Computed values

We ran RPBE on the (10-10) surface of Re3Co (P63/mmc) (remark: on (10−10), nearest to Re) and found that its RPBE energy barrier for dissociative chemisorption of N2(g) is 0.51 eV. When the (10-12) surface of Fe2Co3Al (P-3m1) is calculated with RPBE (remark: on (10−12), next to Co and Fe), the RPBE energy barrier for dissociative chemisorption of N2(g) is 1.26 eV, the RPBE transition-state energy for N2 dissociation is 1.26 eV and the RPBE dissociative adsorption energy of N2 (adjacent fragments) is -0.78 eV. We ran RPBE on the (10-10) surface of C14 MgCo2 (P63/mmc) (remark: on (10−10), next to Co and Mg) and found that its RPBE energy barrier for dissociative chemisorption of N2(g) is 1.25 eV, its RPBE energy barrier for N2 dissociation from the molecularly adsorbed state is 1.76 eV, its RPBE transition-state energy for N2 dissociation is 1.25 eV and its RPBE dissociative adsorption energy of N2 (adjacent fragments) is -0.12 eV. When the (010) surface of Sc2Ni2In (Cmmm) is calculated with RPBE (remark: on the Sc side of (010), next to Ni and Sc), the RPBE energy barrier for dissociative chemisorption of N2(g) is 0.05 eV, the RPBE energy barrier for N2 dissociation from the molecularly adsorbed state is 1.12 eV, the RPBE transition-state energy for N2 dissociation is 0.05 eV and the RPBE dissociative adsorption energy of N2 (adjacent fragments) is -1.57 eV. We ran RPBE on the (112) surface of TaP (I41md) (remark: on the Ta side of (112), next to P and Ta) and found that its RPBE energy barrier for dissociative chemisorption of N2(g) is 1.02 eV, its RPBE energy barrier for N2 dissociation from the molecularly adsorbed state is 1.84 eV, its RPBE transition-state energy for N2 dissociation is 1.02 eV and its RPBE dissociative adsorption energy of N2 (adjacent fragments) is -0.22 eV. We ran RPBE on the (010) surface of LaOsAl2 (Cmcm) (remark: on (010), next to Al, La and Os) and found that its RPBE energy barrier for dissociative chemisorption of N2(g) is 0.60 eV, its RPBE energy barrier for N2 dissociation from the molecularly adsorbed state is 1.26 eV, its RPBE transition-state energy for N2 dissociation is 0.60 eV and its RPBE dissociative adsorption energy of N2 (adjacent fragments) is -0.98 eV. We ran RPBE on the (110) surface of ScNi4Si (Cmmm) (remark: on the ScNi side of (110), nearest to Ni) and found that its RPBE energy barrier for dissociative chemisorption of N2(g) is 0.29 eV, its RPBE energy barrier for N2 dissociation from the molecularly adsorbed state is 1.53 eV, its RPBE transition-state energy for N2 dissociation is 0.29 eV and its RPBE dissociative adsorption energy of N2 (adjacent fragments) is -0.62 eV. When the (110) surface of Heusler Ru2MnSn is calculated with RPBE (remark: on (110), nearest to Mn), the RPBE energy barrier for dissociative chemisorption of N2(g) is 1.15 eV, the RPBE transition-state energy for N2 dissociation is 1.15 eV and the RPBE dissociative adsorption energy of N2 (adjacent fragments) is 0.41 eV. We ran RPBE on the (100) surface of Ba3GaO (Pm-3m) (remark: on the Ba2O side of (100), next to Ba and Ga) and found that its RPBE energy barrier for dissociative chemisorption of N2(g) is 0.92 eV, its RPBE energy barrier for N2 dissociation from the molecularly adsorbed state is 1.51 eV, its RPBE transition-state energy for N2 dissociation is 0.92 eV and its RPBE dissociative adsorption energy of N2 (adjacent fragments) is -0.63 eV. When the (110) surface of ScZr5Ru8Bi2 (P4/mmm) is calculated with RPBE (remark: on the ZrRu side of (110), nearest to Ru), the RPBE energy barrier for dissociative chemisorption of N2(g) is 0.16 eV. When the (101) surface of ZrNi2Zn3 (Imm2) is calculated with RPBE (remark: on the Ni2Zn side of (101), next to Ni and Zr), the RPBE energy barrier for dissociative chemisorption of N2(g) is 1.23 eV and the RPBE transition-state energy for N2 dissociation is 1.23 eV.